First-principles data

| compound | space group | functional | result |
|---|---|---|---|
| Ir2Rh3Cr3 | Immm, #71 | r²SCAN | plasma frequency 4.65 eV; rms electron group velocity at EF 3.75 ×10⁵ m/s; interconnect figure of merit ρλ 9.48 ×10⁻¹⁶ Ω m²; lowest free-carrier plasma energy 3.75 eV; largest principal plasma frequency 5.10 eV; resistivity–mean free path product along the best axis 8.00 ×10⁻¹⁶ Ω m² |
| RhCaAs | I4_1md, #109 | r²SCAN | plasma frequency 3.30 eV; rms electron group velocity at EF 4.04 ×10⁵ m/s; interconnect figure of merit ρλ 21.8 ×10⁻¹⁶ Ω m²; lowest free-carrier plasma energy 3.25 eV; largest principal plasma frequency 3.32 eV; resistivity–mean free path product along the best axis 18.6 ×10⁻¹⁶ Ω m² |
| Ti2PdAl3 | P63/mmc | r²SCAN | plasma frequency 2.58 eV; rms electron group velocity at EF 2.75 ×10⁵ m/s; interconnect figure of merit ρλ 22.6 ×10⁻¹⁶ Ω m²; lowest free-carrier plasma energy 2.21 eV; largest principal plasma frequency 3.18 eV; resistivity–mean free path product along the best axis 16.1 ×10⁻¹⁶ Ω m² |
| SnGaSr | P6_3/mmc, #194 | r²SCAN | plasma frequency 1.78 eV; rms electron group velocity at EF 4.62 ×10⁵ m/s; interconnect figure of merit ρλ 78.6 ×10⁻¹⁶ Ω m²; lowest free-carrier plasma energy 1.61 eV; largest principal plasma frequency 2.08 eV; resistivity–mean free path product along the best axis 60.7 ×10⁻¹⁶ Ω m² |
| Mn3VP6O24 | R3, #146 | r2SCAN+U | plasma frequency 0.40 eV; rms electron group velocity at EF 0.40 ×10⁵ m/s; interconnect figure of merit ρλ 132 ×10⁻¹⁶ Ω m²; lowest free-carrier plasma energy 0.33 eV; largest principal plasma frequency 0.51 eV; resistivity–mean free path product along the best axis 87.8 ×10⁻¹⁶ Ω m² |
| Sc3TiN4 | Cmmm | r²SCAN | plasma frequency 4.69 eV; rms electron group velocity at EF 7.15 ×10⁵ m/s; interconnect figure of merit ρλ 16.1 ×10⁻¹⁶ Ω m²; lowest free-carrier plasma energy 4.63 eV; largest principal plasma frequency 4.77 eV; resistivity–mean free path product along the best axis 15.6 ×10⁻¹⁶ Ω m² |
| Co2CuGe2 | Pmma | r²SCAN | plasma frequency 4.72 eV; rms electron group velocity at EF 5.12 ×10⁵ m/s; interconnect figure of merit ρλ 11.7 ×10⁻¹⁶ Ω m²; lowest free-carrier plasma energy 3.03 eV; largest principal plasma frequency 6.41 eV; resistivity–mean free path product along the best axis 6.52 ×10⁻¹⁶ Ω m² |
| Zn3NiCa2Ge4 | P-4m2, #115 | r²SCAN | plasma frequency 4.82 eV; rms electron group velocity at EF 6.59 ×10⁵ m/s; interconnect figure of merit ρλ 15.1 ×10⁻¹⁶ Ω m²; lowest free-carrier plasma energy 3.73 eV; largest principal plasma frequency 5.29 eV; resistivity–mean free path product along the best axis 13.0 ×10⁻¹⁶ Ω m² |
| Co6GeB2 | Immm | r²SCAN | plasma frequency 3.16 eV; rms electron group velocity at EF 2.32 ×10⁵ m/s; interconnect figure of merit ρλ 15.0 ×10⁻¹⁶ Ω m²; lowest free-carrier plasma energy 2.92 eV; largest principal plasma frequency 3.38 eV; resistivity–mean free path product along the best axis 14.2 ×10⁻¹⁶ Ω m² |
| In4Cu3Sr8N5 | Immm, #71 | r²SCAN | plasma frequency 2.34 eV; rms electron group velocity at EF 5.12 ×10⁵ m/s; interconnect figure of merit ρλ 62.0 ×10⁻¹⁶ Ω m²; lowest free-carrier plasma energy 0.49 eV; largest principal plasma frequency 3.98 eV; resistivity–mean free path product along the best axis 23.3 ×10⁻¹⁶ Ω m² |
| Fe2IrPd | Pmmm | r²SCAN | plasma frequency 3.89 eV; rms electron group velocity at EF 3.72 ×10⁵ m/s; interconnect figure of merit ρλ 13.4 ×10⁻¹⁶ Ω m²; lowest free-carrier plasma energy 2.52 eV; largest principal plasma frequency 5.67 eV; resistivity–mean free path product along the best axis 6.54 ×10⁻¹⁶ Ω m² |
| Pt2La5N2 | Ima2, #46 | r2SCAN+rVV10 | plasma frequency 1.93 eV; rms electron group velocity at EF 2.31 ×10⁵ m/s; interconnect figure of merit ρλ 33.9 ×10⁻¹⁶ Ω m²; lowest free-carrier plasma energy 1.42 eV; largest principal plasma frequency 2.42 eV; resistivity–mean free path product along the best axis 23.0 ×10⁻¹⁶ Ω m² |
| La4CSeS2 | P2/m, #10 | r2SCAN+rVV10 | plasma frequency 3.04 eV; rms electron group velocity at EF 5.15 ×10⁵ m/s; interconnect figure of merit ρλ 29.6 ×10⁻¹⁶ Ω m²; lowest free-carrier plasma energy 2.77 eV; largest principal plasma frequency 3.37 eV; resistivity–mean free path product along the best axis 24.5 ×10⁻¹⁶ Ω m² |
| Ga2Pt3Sb | Cmcm, #63 | r²SCAN | plasma frequency 5.54 eV; rms electron group velocity at EF 7.47 ×10⁵ m/s; interconnect figure of merit ρλ 13.2 ×10⁻¹⁶ Ω m²; lowest free-carrier plasma energy 5.05 eV; largest principal plasma frequency 6.09 eV; resistivity–mean free path product along the best axis 10.9 ×10⁻¹⁶ Ω m² |
| MnCu3NaS4 | P-43m, #215 | r²SCAN | plasma frequency 1.16 eV; rms electron group velocity at EF 1.62 ×10⁵ m/s; interconnect figure of merit ρλ 68.6 ×10⁻¹⁶ Ω m²; transport spin polarization 100 % |
| HfNiIr2 | P4/mmm | r²SCAN | plasma frequency 5.23 eV; rms electron group velocity at EF 4.93 ×10⁵ m/s; interconnect figure of merit ρλ 9.58 ×10⁻¹⁶ Ω m²; lowest free-carrier plasma energy 4.41 eV; largest principal plasma frequency 5.59 eV; resistivity–mean free path product along the best axis 8.54 ×10⁻¹⁶ Ω m² |